Computed values

D019 Fe₃Ge (#194), -1.2% biaxial strain in the (0001) plane
functional: GGA-PBEsol
remark: doubtful
E(ε) − E(0): 4.815 meV atom⁻¹

Ga₄CoRuSc₃ (#174), -0.8% biaxial strain in the (0001) plane
functional: r²SCAN
mean atomic volume: 16.2 Å^3/atom

Mg2SnSiN4 (I-4)
functional: r²SCAN+D3(BJ)
m_e*: 0.27 m_0

Y2ScAlN4 (Pmmm)
functional: GGA-PBEsol
mean atomic volume: 12.4 Å^3/atom

Pd3Zn (Fm-3m)
functional: SCAN+rVV10
heat of formation: -0.29 eV per atom

Zn₆Hg₂SeSTe₆ (#8)
functional: GGA-PBEsol
heat of formation: -0.36 eV per atom

CsMg2Cd2As3 (P4mm)
functional: GGA-PBEsol
softest optical mode frequency at q = 0 (negative if unstable): 40.29 1/cm

SrScAg2Ga2 (P-3m1), +2.25% uniaxial strain along [0001]
functional: TPSS
theoretical band-gap energy: 0.00 eV